## orthorhombic O1 S3 Sn4 (Pmn21, no. 31)
r2SCAN+rVV10 results
formation energy: -0.64 eV per atom